1. BaNi(PO<sub>4</sub>)<sub>2</sub> [No. 12]: r2SCAN+U shear elastic modulus 51.5 GPa, tensile modulus 127 GPa, Poisson's ratio 0.23, crystallographic density D<sub>x</sub> 4.22 g/cc, bulk modulus (K) 70.2 GPa, A<sub>U</sub> 0.68
2. BaLa<sub>3</sub>Mn<sub>4</sub>O<sub>10</sub> (barium lanthanum manganese oxide) [No. 9]: r2SCAN+U shifted to the HSE06 gap b-axis refractive index at 589 nm 1.63, n<sub>c</sub>(589 nm) 1.48, refractive index along a* (λ = 589 nm) 2.15
3. ScZrSb<sub>2</sub> (scandium zirconium antimonide) [No. 166]: r2SCAN+rVV10 maximum ρλ over the transport axes 19.5 ×10⁻¹⁶ Ω m²
4. K<sub>3</sub>Co<sub>2</sub>PaO<sub>6</sub> (potassium cobalt protactinium oxide) [No. 12]: r2SCAN+U CBM effective mass 5.60 m0